At the GAM level, RbScTe₂(112̄0) surface (P6₃/mmc, No. 194) (4.3 Å thick film) shows an ionisation energy of 4.6 eV.